When the reaction O-H* + Mo(C6H6)2 → O-Mo(C6H6)(C6H6·H)* on amorphous HfO2 with 6.7×10¹⁴ OH/cm² (lateral cell area 1.19 nm², under 10 Pa of gas) is calculated with transition-state theory on r²SCAN+rVV10 (remark: this method missed its lab check on sticking probabilities; a lower path may exist; a structure isn't fully relaxed; one patch of a glass that a learned potential made; the product can fall back, so it assumes a further step that takes 1 s; with estimated vibrations), the log10 of the net rate per site in s⁻¹ at 150 °C, for this reaction in the absence of competing ones is -11.8, the log10 of the net rate per site in s⁻¹ at 250 °C, for this reaction in the absence of competing ones is -11.7, the log10 of the net rate per site in s⁻¹ at 350 °C, for this reaction in the absence of competing ones is -11.8 and the log10 of the net rate per site in s⁻¹ at 450 °C, for this reaction in the absence of competing ones is -12.0.
We ran PBEsol on the Ru adatom on Ru/Si-terminated Pnma Ru2Si(100) (without reconstruction, thermodynamically most stable termination) (remark: not checked against measurements; this ideal face wouldn't be stable in equilibrium) and found that its E_f^eff at 300 °C (relative to stoichiometric bulk) is 0.62 eV.
When the gas-phase dissociative electron attachment e⁻ + AlH(PH3) → Al(PH3)⁻ + H is calculated with CCSD(T)//ωB97X-D3(BJ) (remark: not checked against measurements), the 0 K thermochemical limit for the reaction is 2.55 eV.
When the electron-impact fragmentation of AlCl2(NiPr2) gas into the cation AlCl(NiPr2)⁺ and the atomic anion Cl⁻ is calculated with ωB97M-V//ωB97X-D3(BJ) (remark: not checked against measurements), the 0 K thermochemical limit for the reaction is 7.69 eV.
When the gas-phase dissociation TaF4(NHMe)⁺ → TaF3(NHMe)⁺ + F is calculated with ωB97M-V//ωB97X-D3(BJ) (remark: not checked against measurements), the energy change on dissociation at 0 K is 3.47 eV.
We ran rev-vdW-DF2 on the surface reaction CHCHC(CC)CHCHCC* + O* ⟶ CCHC(CC)CHCHCC* + OH* on the Ru(0001) slab (remark: this method missed its lab check) and found that its energy barrier measured from the isolated adsorbed reactants is 1.38 eV.
We ran r²SCAN ΔSCF on r²SCAN+rVV10 geometries on a surface Si atom (bonded to 3 Si, and to I of the adsorbate; 0.4 Å below the adsorbate-free surface's top heavy atom; one of 2 alike) beside reacted SiH2I2 (split into H2ISi (on Si) and I (on Si)) on bare Si(100), with buckled dimers (p(2×2)) (coverage 0.85 per nm²) (remark: its lab check passed, but had no case like this; other products may be lower) and found that its binding energy E_b of the silicon 2p3/2 level with respect to the vacuum level of the surface without adsorbates (calibrated to one measured line) is 104.94 eV, its E_B(Si 2p3/2) − E_B(substrate Si 2p3/2) is 0.70 eV, its initial-state Si 2p3/2 chemical shift referenced to the substrate signal is 0.61 eV and its final-state (screening) contribution to the Si 2p3/2 binding energy shift from the substrate line is 0.09 eV.
We ran r²SCAN+rVV10 on a free-standing rock-salt (Fm-3m) MgO(110) slab with 16 cation layers (bare surfaces) (remark: not checked against measurements) and found that its layer-averaged cation Bader charge (cation layer 7 from the surface, mean of top and bottom) is 1.67 e and its layer-averaged cation Bader charge (cation layer 8 from the surface, mean of top and bottom) is 1.67 e.
When the reaction N-H* + Hf(OiPr)4 → N-Hf(OiPr)3* + iPrOH (Hf(OiPr)4 = tetraisopropoxohafnium) on (3 NH2 + 1 NH3) per 4 top Al atoms on AlN(0001) (simulation cell cross-section 1.00 nm²) is calculated with ωB97M-V//r²SCAN+rVV10 (remark: not checked against measurements; the polar slab has an unscreened field), the reaction energy from the separated reactants to the adsorbed products is -1.88 eV, the overall energy change of reaction from isolated reactants to isolated products is -1.44 eV and the by-product desorption energy is 0.44 eV.
We ran ωB97X-D3(BJ) on gaseous CuFCl⁺ (triplet, cation of: chlorofluorocopper) (remark: a ground state's spin is unsure) and found that its harmonic vibrational frequency of mode 1 of 4 (ascending order) is 112 1/cm, its harmonic vibrational frequency of mode 2 of 4 (ascending order) is 116 1/cm, its harmonic vibrational frequency of mode 3 of 4 (ascending order) is 258 1/cm and its harmonic vibrational frequency of mode 4 of 4 (ascending order) is 734 1/cm.
When an ordered monolayer of the phosphonic acid C11H23O3P (R-PO(OH)2 → RPO3H* + ½ H2, R = undec-10-enyl) on pristine (111) facet of Cu (surface density 3.64 molecules per nm², 1 in each cell) is calculated with optB88-vdW on rev-vdW-DF2 geometries (remark: not checked against measurements), the energy of reaction per attached molecule starting from the unfunctionalised substrate and the gas (negative if downhill) is -2.58 eV.
When a P_i center in ferroelectric lithium metatantalate (μ_i = μ_i(pure element) for every species) is calculated with HSE06 (remark: a lower state may be missing; an unsure finite-size correction; not checked against measurements), the defect formation energy with E_F halfway between the VBM and CBM is -1.40 eV, the energetically most favorable charge state, Fermi level halfway between VBM and CBM is 5 e and the E_form at the VBM (q = +5) is -15.12 eV.
When an O vacancy near the interface of amorphous Al2O3 on amorphous SiO2 (5.9 Å into the amorphous SiO2 from interface 2, at a site bonded to 2 Si) is calculated with HSE06 (remark: one site in one model; not converged with the cell's size; this method missed its lab check), the U_eff = E(q+1) + E(q−1) − 2E(q) at q = +1 is -2.17 eV.
We ran rev-vdW-DF2 on an ordered monolayer of the sulfonic acid C4H10O3S (R-SO3H → RSO3* + ½ H2, R = butyl) on bare Mo(110) (remark: not checked against measurements; a small difference, which magnifies errors) and found that its ΔE per added molecule (3.58 → 4.09 molecules/nm², ΔE < 0 favorable) is -3.0 eV and its ΔE per added molecule (4.09 → 4.77 molecules/nm², ΔE < 0 favorable) is -2.7 eV.
We ran ωB97X-D3(BJ) on gaseous Cu(acac)(SMe2) (name: (acetylacetonato)(dimethyl sulfide)copper) and found that its shortest distance from the central copper atom to a ligand oxygen atom is 1.973 angstrom, its maximum centre-to-ligand Cu–O distance is 1.978 angstrom, its Cu–S distance is 2.170 angstrom, its ∠O–Cu–O is 97 °, its minimum bond angle θ(O–Cu–S) is 131 ° and its θ_max(O–Cu–S) is 132 °.
We ran HSE06-D3(BJ)//r²SCAN+rVV10 on the reaction C (adatom) + Si (top layer) → C (top layer) + Si (adatom) (incorporation of an adatom) on adsorbate-free Si(001)-(2×1) strained biaxially by −1.5% in the surface plane (periodic surface cell, 2.29 nm²) (remark: not checked against measurements) and found that its ΔE_inc (negative if favourable) is -0.71 eV.
We ran r²SCAN on polar orthorhombic (Pca21) Hf0.5Zr0.5O2 with La on 6.25% of the cation sites and compensating vacancies on 1.56% of the O sites ((001) film at +1% biaxial strain, one quasi-random Hf15Zr15La2O63 cell, single domain, axis 1 the long one and 3 along the polarization as counted from fluorite) (remark: not checked against measurements) and found that its stiffness tensor element c44 is 82 GPa, its stiffness tensor element c55 is 64 GPa and its stiffness tensor element c66 is 97 GPa.
When an O atom (neighbours Ga at 1.84 Å (which has 5 O), Ga at 1.85 Å (3 O), Ga at 1.90 Å (5 O); 2.99 Å from the defect) at interstitial H (charge -1; as H on metal; nearest metals Ga at 1.5 Å, Ga at 2.7 Å, Ga at 2.9 Å, Ga at 3.1 Å and Ga at 3.4 Å) in amorphous Ga2O3 is calculated with HSE06 ΔSCF on r²SCAN geometries (remark: not checked against measurements; a learned potential made the glass; usually not the lowest form at this charge; without the cell's charged background, about 0.2 eV higher per unit of positive charge), the O 1s core-level binding energy shift relative to the O average in the defect-free film is -0.04 eV.
When a Li_Al center in zinc-blende aluminium arsenide (space group F-43m, No. 216) (charge state -2, free-carrier scattering neglected, defect concentration 1 × 10²⁰ cm⁻³) is calculated with PBEsol (partly with r²SCAN force constants) + T-matrix and Boltzmann transport (remark: the same calculation in r2SCAN missed its lab check on dopants that give free carriers; the defect's scattering is probably a little low; the change in the bonds probably reaches beyond the atoms calculated), the avg. phonon-defect scattering rate (ΔIFC only, f = 0.5 THz) is 0.038 ns⁻¹, the avg. phonon-defect scattering rate (ΔIFC only, f = 1 THz) is 0.77 ns⁻¹, the avg. phonon-defect scattering rate (ΔIFC only, f = 1.5 THz) is 8.5 ns⁻¹, the avg. phonon-defect scattering rate (ΔIFC only, f = 2 THz) is 120 ns⁻¹, the avg. phonon-defect scattering rate (ΔIFC only, f = 3 THz) is 63 ns⁻¹ and the avg. phonon-defect scattering rate (ΔIFC only, f = 4 THz) is 71 ns⁻¹.
When single Zr atom on freestanding pristine monolayer 1H-MoTe2 is calculated with RPBE on r²SCAN+rVV10 geometries (remark: the same calculation in r2SCAN+rVV10 missed its lab check; the top is a crossing of two electronic states), the transition-state energy for penetration relative to the free atom is -1.30 eV.
We ran rev-vdW-DF2//r²SCAN+rVV10 on AlMe3 adsorbed on bare Ge(111), with adatoms and rest atoms (2×2) (coverage 0.60 per nm², reacted: split into AlC2H6 (on Ge) and CH3 (on Ge), 1 Al-C bond opened) (remark: the same calculation in r2SCAN+rVV10 missed its lab check; counts from the monomer, though the vapour can be largely dimers; other products may be lower) and found that its reactive chemisorption energy, gas-phase reference (negative = exothermic) is -1.31 eV.
We ran r²SCAN-D4/SMD//B3LYP-D4 on the aqueous oxidation of the Si-Si bond of SiH3-SiH3 (a cluster model of silicon) by H2O2 with F⁻ (3 further explicit waters, etchant at 1 mol/L, its parts already together, multistep oxidation) (remark: this method missed its lab check; the change with temperature is unreliable) and found that its log10 of the reaction rate per bond in 1/s from the Eyring equation at 80 °C with the preassociated etchant complex at 1 M is 2.5.
When CHC adsorbed on the Si-terminated (112) surface of tetragonal WSi2 is calculated with rev-vdW-DF2, the shortest C-Si distance (adsorbate C, surface Si) is 1.86 angstrom, the shortest C-W distance (adsorbate C, surface W) is 2.25 angstrom, the internal C-C bond length of the adsorbate is 1.45 angstrom and the C–H bond length in the adsorbate is 1.10 angstrom.
We ran ωB97X-D3(BJ) on the reactant complex of the gas-phase oxygen transfer Ir(acac)(CO) + N2O → IrO(acac)(CO) + N2 (singlet; acac: acetylacetonate) and found that its scissile N–O bond distance is 1.20 angstrom, its MBO of the N–O bond that breaks in the reaction is 1.57, its iridium–oxygen distance for the bond that the reaction forms is 3.01 angstrom and its Mayer bond index of the Ir-O bond that the reaction creates is 0.11.
When N2O adsorbed on Si0.5Ge0.5(100)-(2×1), with one H on each dimer atom (coverage 0.82 per nm², reacted: split into N2 (unbound) and O (on Si), 1 N-O bond opened) is calculated with rev-vdW-DF2//r²SCAN+rVV10 (remark: not checked against measurements; one random arrangement of the alloy; other products may be lower), the reactive chemisorption energy, gas-phase reference (negative = exothermic) is -3.81 eV.
We ran r²SCAN on an O atom (neighbours Ga at 1.80 Å (which has 4 O), Zn at 1.95 Å (4 O), In at 2.08 Å (3 O); 1.72 Å from the defect) at an O vacancy (charge 0; the missing O was bonded to 3 In and 1 Ga; nearest metals In at 2.2 Å, Ga at 2.2 Å, In at 2.4 Å, In at 2.8 Å and In at 3.0 Å) in a-InGaZnO4 at a low density of 5.53 g/cm³ (remark: not checked against measurements; a learned potential made the glass; with the core hole its sign may differ) and found that its initial-state chemical shift of the O 1s binding energy from its mean in the defect-free film is 0.39 eV and its initial-state ΔBE(O 1s) vs. the same atom without the defect is 0.78 eV.
When an unsupported 8-cation-layer (101) slab cleaved from ferroelectric o-Hf0.5Zr0.5O2 (Pca21) (clean slab, biaxial strain of +3%, polar axis along c, alternating Hf/Zr layers) is calculated with r²SCAN+rVV10 (remark: not checked against measurements), the σ_xx of the identically strained bulk (x ∥ 5.19 Å in-plane lattice vector, tensile > 0) is 11.35 GPa, the normal stress in the film plane at 90° to the 5.19 Å cell edge for bulk material under identical strain (compression negative) is 6.68 GPa and the σ_12 magnitude for bulk material strained to match the film (axis 1 along the 5.19 Å cell edge, axis 2 in-plane) is 0.04 GPa.
When IrF(ad) + H(ad) → Ir(ad) + HF(ad) on IrSi(011) (Si termination, b < a < c) is calculated with r²SCAN+rVV10//rev-vdW-DF2 (remark: this method puts whole depositions too far uphill), the ΔE of reaction with adsorbates at infinite separation is 0.79 eV.
We ran HSE06 on r²SCAN geometries on the inversion domain boundary of the type IDB* on (10-10) in GaN (space group P63mc) (under 3% tensile strain along the plane's normal, counting the work against that constant stress) (remark: not checked against measurements) and found that its planar fault energy is 259 mJ/m².
When the surface reaction Al(CH3)3(a) → Al(CH3)2(a) + CH3(a) on Al-terminated RuAl(100) with Ru preadsorbed at 22.3 atoms nm⁻² (cell cross-section 1.07 nm^2) is calculated with harmonic transition-state theory on r²SCAN+rVV10//rev-vdW-DF2 (remark: the same calculation in rev-vdW-DF2 missed its lab check on clean surfaces' barriers; the program warned about an electronic state; the layer is metastable; no saddle was found on the path; may be too fast, as any rise to the separated fragments isn't counted), the log₁₀ of the surface reaction probability per collision from the gas phase at 300 °C is 0.0.
When SiC (polytype 4H, P63mc) with 7.6×10²⁰ cm⁻³ of As impurities at 1.56% occupancy of the C sublattice (periodic supercell, dopant charge state q = 0, h site next to 4 Si, undoped r2SCAN cell parameters, site point group 3m, SOC not included) is calculated with LAK on r²SCAN geometries (remark: the same calculation in HSE06 missed its lab check; another form is close in energy, and other methods may prefer it), the rigid-band electron optical effective mass of the undoped host at equal carrier density is 0.433 m_0 and the unscreened plasma frequency ħω_p (rigid-band model of the undoped host, same electron density) is 1.55 eV.
When an O atom (of a hydroxyl; neighbours Ga at 2.00 Å (which has 6 O), In at 2.18 Å (6 O), In at 2.51 Å (6 O); H at 0.993 Å; 0.99 Å from the defect) at interstitial H (charge +1; as a hydroxyl; nearest metals Ga at 2.4 Å, In at 2.6 Å, In at 2.6 Å, In at 2.9 Å and Ga at 3.2 Å) in amorphous indium gallium zinc oxide with an atomic ratio of In:Ga:Zn = 4:1:1 (broadening of 1 eV, energy axis shifted so the ZnO peak matches experiment) is calculated with r²SCAN with a full core hole (remark: such values missed their lab check; a learned potential made the glass), the leading-edge position of the O K-edge XAS at σ_abs = 0.25 Mb is 533.54 eV, the O K-edge absorption centroid position in the 528–548 eV window is 539.55 eV, the O K-edge XAS peak position (1st of 3 peaks) is 536.1 eV, the O K-edge photoabsorption peak location (no. 2 of 3) is 538.7 eV and the position of the 3rd of 3 oxygen K-edge X-ray absorption peaks is 545.8 eV.